Calculated properties

Formula & Case & Functional & Remark & Quadrupole coupling C_Q of ¹⁷O [MHz] \\
\hline
amorphous InGaZnO4 & O atom (bonded to 1 Ga and 3 Zn; to 1 Ga and 2 Zn without the defect; 1.67 Å from the defect) at an O vacancy (charge +2; the missing O was bonded to 1 In and 3 Zn; nearest metals Zn at 2.0 Å, Zn at 2.1 Å, In at 2.3 Å, Zn at 2.6 Å and In at 3.2 Å) & HSE06 on r2SCAN geometries & such values missed their lab check; a learned potential made the glass & -2.04 \\